[ωB97X-D3(BJ)] gaseous P(OH)⁺, doublet, cation of: hydroxophosphorus: phosphorus–oxygen distance = 1.530 Å
[transition-state theory on HSE06-D3(BJ)//r2SCAN+rVV10] OH-terminated amorphous SiO2 (4.1 OH nm⁻²), reaction O-H* + Ru(C6H6)(chd) → O-Ru(chd)(C6H6·H)* (Ru(C6H6)(chd) = (benzene)(1,3-cyclohexadiene)ruthenium), 10 Pa gas pressure, 1.45 nm² cell (remark: r2SCAN+rVV10 missed its lab check on sticking probabilities; a lower path may exist; one patch of a glass that a learned potential made; the product can fall back, so it assumes a further step that takes 1 s; the slab has a lower form; with estimated vibrations): log10(net TOF / s⁻¹) at 150 °C, without competing reactions = -15.0, log10(net TOF / s⁻¹) at 250 °C, without competing reactions = -15.1, log10(net TOF / s⁻¹) at 350 °C, without competing reactions = -15.1, log10(net TOF / s⁻¹) at 450 °C, without competing reactions = -15.1
[transition-state theory on ωB97M(2)//PBE0-D3(BJ)] gas-phase reaction Mn(iPr-amd)2 + NH3 → Mn(NH2)(iPr-amd) + HiPr-amd, iPr-amd: N,N'-diisopropylacetamidinato (remark: not checked against measurements; the saddle lies below the separated products; the reactants first form a complex; the barrier from the reactants' complex may be much higher): log10 of the rate per molecule in s⁻¹ at a co-reactant partial pressure of 100 Pa and 200 °C = -0.9, log10 of the rate per molecule in s⁻¹ at a co-reactant partial pressure of 100 Pa and 300 °C = 1.0, log10 of the rate per molecule in s⁻¹ at a co-reactant partial pressure of 100 Pa and 400 °C = 1.9
[r2SCAN+rVV10] clean (100) surface of TiN, reaction [C4H9S]* + Mo(PhEt)2 → [C4H9S]Mo(PhEt)* + PhEt (Mo(PhEt)2 = bis(ethylbenzene)molybdenum) at a full inhibitor layer of butanethiol (bound by BuSH → C4H9S* + ½ H2; 5.6 per nm²), less one molecule per cell,, slab cell with a surface area of 1.78 nm² (remark: not checked against measurements; a structure isn't fully relaxed; from a constrained structure, not a true saddle; the reference layer relaxed to a lower form): transition-state energy relative to the separated reactants = 2.73 eV
[RPBE] Si dangling bond with three C back bonds near the interface of SiO2 on 4H-SiC{0001} polar faces, 0.8 Å into the 4H-SiC from interface 1, the Si face, (0001), of 4H-SiC against SiO2, total charge 0, reaction: Si• + HCl → Si-Cl + H (remark: one path at one site in one model; the released atom ends up bonded, not free; not checked against measurements): E_TS − E_FS = 2.07 eV
[B2GP-PLYP-D3(BJ)//ωB97X-D3(BJ)] the gas-phase dissociative ionization e⁻ + RhBr(CO) → RhBr⁺ + CO + 2 e⁻ (remark: not checked against measurements): thermochemical threshold at 0 K = 10.67 eV
[PBE0-D3(BJ)//ωB97X-D3(BJ)] gas-phase ion-pair formation e⁻ + TeMe(SH) → TeMe⁺ + SH⁻ + e⁻ (remark: not checked against measurements): thermochemical threshold at 0 K = 8.38 eV
[transition-state theory on PBE0-D3(BJ)] gas-phase reaction ZrCp(NMe2)3 + NH3 → ZrCp(NH2)(NMe2)2 + HNMe2 (remark: not checked against measurements; the barrier from the reactants' complex may be much higher): log10 of the rate per molecule in s⁻¹ at a co-reactant partial pressure of 100 Pa and 200 °C = -1.1, log10 of the rate per molecule in s⁻¹ at a co-reactant partial pressure of 100 Pa and 300 °C = -0.6, log10 of the rate per molecule in s⁻¹ at a co-reactant partial pressure of 100 Pa and 400 °C = -0.2
[DD-r2SCAN] wurtzite GaN in P63mc, Re on Ga's site, net spin 0 μB at charge +4 and 1 μB at charge +3 (remark: an unsure charge correction): configuration coordinate displacement ΔQ for the +4/+3 transition = 1.42 amu^½ Å, largest shift in atomic position between the relaxed +4 and +3 charge states = 0.06 Å
[ωB97M-V//PBE0-D3(BJ)] the gas-phase reaction SiHCl3 + H2O → SiCl3(OH) + H2: enthalpy change of the reaction at 298 K = -94.9 kJ mol⁻¹, reaction free energy at 298 K and 1 bar = -89 kJ mol⁻¹, reaction free energy at 500 K and 1 bar = -85 kJ mol⁻¹, reaction free energy at 700 K and 1 bar = -83 kJ mol⁻¹
[HSE06 on r2SCAN geometries] low-density a-InGaZnO4 model with ρ = 5.53 g·cm⁻³, O atom (bonded to 1 Ga and 2 Zn; 3.14 Å from the defect) at interstitial H (charge +1; as a hydroxyl; nearest metals Zn at 2.5 Å, In at 2.6 Å, Zn at 2.6 Å, Ga at 2.7 Å and Zn at 2.9 Å) (remark: such values missed their lab check; a learned potential made the glass; the structure isn't a minimum in HSE06; includes a lasting rearrangement of the glass): NQCC C_Q for ¹⁷O = -3.97 MHz
[r2SCAN on r2SCAN+rVV10 geometries] bare NiAl(110), surface Ni atom (bonded to 6 Al and 4 Ni, and to Br of the adsorbate; 0.1 Å below the adsorbate-free surface's top heavy atom; one of 4 alike) beside reacted Br2 (split into 2 × Br (on Al and Ni)), coverage 1.08 per nm² (remark: other products may be lower): atoms-in-molecules (AIM) charge on Ni in the ground state = -1.43 e, QTAIM charge of Ni in the presence of the core hole, including the hole's charge = -0.64 e
[harmonic transition-state theory on optB88-vdW//rev-vdW-DF2] reaction Mo((CH3)3CN)* → Mo(CH3C(CH2)(CH3)N)* + H* on Mo/N-terminated β-Mo2N(001) (remark: the same calculation in rev-vdW-DF2 missed its lab check on barriers): log10 of the reverse rate coefficient in s⁻¹ per surface site at 300 °C, for unit coverages of the reacting species = 5.5
[TASK] interstitial hydrogen near the SiO2-on-Si0.75Ge0.25(110) interface, Si0.75Ge0.25 strained to Si, 0.6-Å depth in Si0.75Ge0.25 relative to interface 2, 2 Si first neighbours at q = +1 versus 1 at q = -1 (remark: one site in one model; shallow levels aren't counted): stable charge state q at E_F = E_V (Si0.75Ge0.25) = 1 e, charge state with the lowest formation energy for E_F at the CBM of Si0.75Ge0.25 = -1 e
[B2GP-PLYP-D3(BJ)//ωB97X-D3(BJ)] gas-phase dissociative ionization e⁻ + Ru(cod)(CO)3 → Ru(cod)(CO)2 + CO⁺ + 2 e⁻, cod: 1,5-cyclooctadiene (remark: not checked against measurements): thermochemical threshold at 0 K = 15.51 eV
[ωB97M-V//ωB97X-D3(BJ)] product complex of the gas-phase reaction HfCpCl3 + Si(OSiH3)3 → HfCpCl2 + SiCl(OSiH3)3, doublet; second reactant: a molecular model of an E′ centre, which is a threefold Si with an unpaired electron; surface modeled: silica (remark: not checked against measurements; strong spin-orbit coupling is left out): enthalpy relative to the separated reactants at 298 K = -69.1 kJ mol⁻¹
[HSE06-D3(BJ)//r2SCAN+rVV10 with a CCSD(T) cluster correction] β-Si3N4(0001) with 6.0 × 10¹⁴ OH/cm² and 6.0 × 10¹⁴ NH/cm², etch step (*N)2(*NH)SiF + HF(g) + H2O(g) → (*N)2SiF2···*NH2 + H2O(g) (HF adding across the Si-N back bond (to *NH), with H2O as the proton's relay), 1.50 nm² slab model (remark: not checked against measurements; the surface is metastable, as it has a lower form): E(slab with both reactants co-adsorbed) − E(slab) − ΣE(isolated molecules) = -1.00 eV, reaction energy from separated reactants to separated products = 0.38 eV, relative energy of the adsorbed product state (separated reactants = 0) = -0.02 eV, energy required to desorb the volatile reaction product = 0.40 eV
[DD-RSH-CAM] m-HfO2, N replacing O (N_O), Wyckoff position 4e, coordinated by 3 Hf and 1 O at an average distance of 2.19 Å: minimum N–Hf interatomic distance in charge state -1 = 1.99 Å, off-center displacement of N (charge state -1) = 0.02 Å
[a collision-limit estimate on r2SCAN-D4//PBE0-D3(BJ)] gas-phase reaction Fe(CO)4(PMe3) → Fe(CO)4 + PMe3 (remark: not checked against measurements; a ground state's spin is unsure): log10 of an upper bound on the high-pressure rate constant in s⁻¹ at 200 °C = -4.3, log10 of an upper bound on the high-pressure rate constant in s⁻¹ at 300 °C = 0.1, log10 of an upper bound on the high-pressure rate constant in s⁻¹ at 400 °C = 3.2
[rev-vdW-DF2] dissociation of adsorbed CH3CCH into adsorbed CH3CC and adsorbed H on the Ru/Si-terminated (110) surface of CsCl-type RuSi (remark: this method missed its lab check): intrinsic activation energy of the surface step, from the adsorbed reactant = 0.90 eV, transition-state level on the energy profile, with the gas-phase reactant as zero = -0.88 eV
[r2SCAN+rVV10] bare α-Al2O3(0001), surface Al atom (bonded to 3 O, and to O of the adsorbate; 0.1 Å above the adsorbate-free surface's top heavy atom; one of 3 alike) beside intact adsorbed W(CO)6, coverage 0.73 per nm²: shortest Al-O bond distance = 1.69 Å, longest Al–O bond length = 1.70 Å, bond length between surface Al and adsorbate O = 2.11 Å
[r2SCAN] IrAl in Pm-3m, self-supporting film (orientation (100), thickness 0.75 nm), 5-layer slab, Al-terminated on both sides (remark: this method missed its lab check on elements' work functions; magnetic here, unlike the bulk, perhaps spuriously): work function = 4.26 eV
[a collision-limit estimate on r2SCAN-D4//PBE0-D3(BJ)] gas-phase reaction InMe3(SMe2) → InMe3 + Me2S (remark: not checked against measurements): log10 of an upper bound on the high-pressure rate constant in s⁻¹ at 200 °C = 11.4, log10 of an upper bound on the high-pressure rate constant in s⁻¹ at 300 °C = 12.5
[HSE06 on r2SCAN geometries] amorphous In-Ga-Zn oxide (In:Ga:Zn = 3:1:1), O atom (bonded to 3 In and 1 Ga; 2.81 Å from the defect) at an O vacancy (charge 0; the missing O was bonded to 3 In and 1 Ga; nearest metals In at 2.1 Å, In at 2.1 Å, Ga at 2.2 Å, In at 2.4 Å and In at 2.6 Å) (remark: such values missed their lab check; a learned potential made the glass; it may ionize in a larger cell; the sign means little, as η is near 1): NQCC C_Q for ¹⁷O = -3.41 MHz